[DD-PBE0 on HSE06 geometries] wurtzite AlN, Mn_Al defect, charge +2, spin 1, about C3v symmetry, nucleus: Al with 4 N at 1.87 to 1.97 Å, 3.12 Å from the atom with the most spin, mean of 3 alike (remark: the isotropic part lacks core polarization): isotropic hyperfine parameter a for ²⁷Al = 5.49 MHz, ²⁷Al anisotropic hyperfine constant b (A∥ = a + 2b) = 1.06 MHz
[DD-PBE0 on HSE06 geometries] corundum (Al2O3), Na_Al defect, charge -1, spin 1/2, about C1 symmetry, nucleus: Al with 6 O at 1.81 to 2.04 Å, 1.88 Å from the atom with the most spin (remark: the isotropic part lacks core polarization): isotropic hyperfine parameter a for ²⁷Al = -27.8 MHz, ²⁷Al anisotropic hyperfine constant b (A∥ = a + 2b) = 1.00 MHz